Computed values

## Zr3AuIn2 in P4/mmm
r2SCAN results
occupation n_5p per In atom: 2.3
centroid of the occupied In 5p PDOS (EF = 0): -2.79 eV

## C16H8N2 in P-1
r²SCAN+rVV10 results
occupation n_2p per C atom: 2.7
carbon 2p band centre (filled states only, valence band top at zero): -5.15 eV
occupation n_1s per H atom: 0.7
hydrogen 1s band centre (filled states only, valence band top at zero): -5.98 eV
occupation n_2p per N atom: 3.5
nitrogen 2p band centre (filled states only, valence band top at zero): -3.77 eV